DFT results

| Crystal | Theory | Interface energy [J/m²] |
|---|---|---|
| MoAl₅–4H-SiC(000-1) interface | DFT (r2SCAN) | 1.67 |
| C49-TiSi2 on Si(001), with segregated Sb | DFT (r2SCAN) | 1.61 |
| Sc–BeTe(110) interface | DFT (r2SCAN) | -1.15 |
| Ta₂Co–SiGe(001) interface | DFT (r2SCAN) | 0.24 |